Calculated properties

## tetragonal ZnAg2 (I4/mmm, no. 139)
GGA-PBEsol results
density of states within about 0.2 eV of the Fermi level: 0.283 states/eV per atom
mean Fermi velocity: 11.44 10⁵ m/s

## BaIrGeO6 (P312)
r²SCAN results
remark: not the ground state
density of states within about 0.2 eV of the Fermi level: 0.192 states/eV per atom
spin polarisation near the Fermi level: 78.40 %
largest spin moment on one atom: 1.282 μB

## Zr4CN2 (I-4m2), on the lattice of Nb4CN2
SOGGA results
density of states within about 0.2 eV of the Fermi level: 0.585 states/eV per atom

## tetragonal ZnCuPt (I4mm, no. 107)
SCAN results
density of states within about 0.2 eV of the Fermi level: 0.234 states/eV per atom
mean Fermi velocity: 9.326 10⁵ m/s

## cubic CaMg3 (Fm-3m, no. 225)
HISS results
density of states within about 0.2 eV of the Fermi level: 0.444 states/eV per atom
mean Fermi velocity: 8.494 10⁵ m/s

## rhombohedral InHf2N (R3m, no. 160)
LDA results
density of states within about 0.2 eV of the Fermi level: 0.389 states/eV per atom
mean Fermi velocity: 4.440 10⁵ m/s

## tetragonal Mo5Nb2Ta (I4/mmm, no. 139)
GGA-PBEsol results
density of states within about 0.2 eV of the Fermi level: 0.529 states/eV per atom
shear modulus (Hill average): 104.8 GPa
Young's modulus (Hill average): 275.4 GPa
elastic constant C11: 378.0 GPa
elastic constant C12: 211.8 GPa
elastic constant C13: 151.6 GPa

## tetragonal AlZnPdRh (P4mm, no. 99), at 6 GPa
HISS results
density of states within about 0.2 eV of the Fermi level: 0.189 states/eV per atom
mean Fermi velocity: 8.701 10⁵ m/s

## cubic SnRuCo2 (Fm-3m, no. 225)
rMS-RPBEl results
density of states within about 0.2 eV of the Fermi level: 0.692 states/eV per atom
mean Fermi velocity: 4.283 10⁵ m/s
spin polarisation near the Fermi level: -36.26 %
largest spin moment on one atom: 1.635 μB

## rhombohedral NbBSe (R-3m, no. 166), +1.5% uniaxial strain along [1-100], other dimensions held
HISS+SOC results
density of states within about 0.2 eV of the Fermi level: 0.151 states/eV per atom

## tetragonal Pd4W (I4/m, no. 87)
LDA results
density of states within about 0.2 eV of the Fermi level: 0.756 states/eV per atom

## L10 AlTi, -3% uniaxial strain along [001]
BEEF-vdW results
density of states within about 0.2 eV of the Fermi level: 0.922 states/eV per atom
mean Fermi velocity: 3.601 10⁵ m/s
energy relative to the unstrained cell: 4.787 meV/atom
uniaxial stress, positive in tension: -2.872 GPa

## orthorhombic NiCo3Rh2Ti2 (Fmmm, no. 69)
GGA-PBEsol results
density of states within about 0.2 eV of the Fermi level: 1.124 states/eV per atom

## tetragonal TaMgSb (P4/nmm, no. 129), on the lattice of MgHfSb
GGA-PBEsol results
density of states within about 0.2 eV of the Fermi level: 0.812 states/eV per atom
Drude plasma energy (mean over directions): 3.263 eV
Drude plasma energy (in the basal plane): 3.774 eV
Drude plasma energy (along c): 1.856 eV
resistivity times mean free path, ρλ (mean over directions): 14.83 10⁻¹⁶ Ω m²
resistivity times mean free path, ρλ (in the basal plane): 11.36 10⁻¹⁶ Ω m²

## orthorhombic NbTiGe (Pmm2, no. 25)
HSE results
density of states within about 0.2 eV of the Fermi level: 0.415 states/eV per atom

## tetragonal AlRh6Mo (P4/mmm, no. 123)
LDA results
density of states within about 0.2 eV of the Fermi level: 0.671 states/eV per atom